First-principles data

| compound | space group | method | result |
|---|---|---|---|
| monoclinic SeTaTe | P2_1/m, #11 | r2SCAN+rVV10 | calculated layer band gap 0.00 eV |
| triclinic C11H10Cu2I2N2S | P-1, #2 | r2SCAN+rVV10 | calculated layer band gap 1.78 eV; calculated layer least direct gap 1.82 eV; calculated layer band gap with spin-orbit coupling 1.75 eV |
| monoclinic Br6NpSn | C2/m, #12 | hybrid DFT (HSE06) | calculated layer band gap 1.92 eV |
| orthorhombic O5P2 | Pnma, #62 | hybrid DFT (HSE06) | calculated layer band gap 7.51 eV |
| trigonal In2Mg2S4Se | P-3m1, #164 | r2SCAN+rVV10 | calculated layer band gap 1.18 eV |
| orthorhombic FeTe4V | Pmn2_1, #31 | r2SCAN+rVV10 | calculated layer band gap 0.00 eV |
| Cu2PuBr8 | C2/m | hybrid DFT (HSE06) | calculated layer band gap 1.50 eV |
| monoclinic Ni2Se2TeV | P2_1/m, #11 | r2SCAN+rVV10 | calculated layer band gap 0.00 eV |
| monoclinic Br4GeIIn | C2/m, #12 | hybrid DFT (HSE06) | calculated layer band gap 3.02 eV |
| monoclinic C10H14Cu2I2N4Se2 | P2_1/c, #14 | hybrid DFT (HSE06) | calculated layer band gap 3.28 eV |
| Ca3MnCl8 | R-3m | hybrid DFT (HSE06) | calculated layer band gap 5.63 eV |
| monoclinic C6H4N3NaO3S | P2_1/c, #14 | hybrid DFT (HSE06) | calculated layer band gap 4.46 eV |